Simulation summary

Crystal; Symmetry; System; Functional; Result
Sc4RhPd2Ag; R-3m; (10-10) surface, 6.7 Å film; optB88-vdW; DOS near E_F (about ±0.2 eV) 0.845 states/eV per atom
MnNiN2; I-42d; Fe substituting for Ni, 1 in 8; r2SCAN+rVV10; DOS near E_F (about ±0.4 eV) 0.659 states/eV per atom
LaGaSe2; Pmc2_1, orthorhombic; (110) surface plane, 10.2 Å film; HSE; calculated minimum direct band gap 1.351 eV
MgFe4Sn6; I-42m, tetragonal; -; GGA-PBEsol; "DOS near E_F (about ±0.4 eV) 0.829 states/eV per atom; spin polarization near the Fermi level -41.49 %; maximum spin magnetic moment on a single atom 0.585 Bohr magnetons"
CaLa2Pd3; P4/mmm, tetragonal; -; r2SCAN+D3(BJ)-ATM; DOS near E_F (about ±0.4 eV) 0.588 states/eV per atom
K2HF; R-3m; (10-10) surface, 6.7 Å film; mBEEF; conduction band minimum below the vacuum level 1.49 eV
MgZr6Sn; P-6m2, hexagonal; scandium incorporated on the zirconium sublattice (Sc_Zr) (site 1 of 2), 1 in 18; HSE; DOS near E_F (about ±0.4 eV) 0.656 states/eV per atom
A15 Mo3Ir; -; hafnium incorporated on the iridium sublattice (Hf_Ir), 1 in 8; r²SCAN; energy of substitution 0.58 eV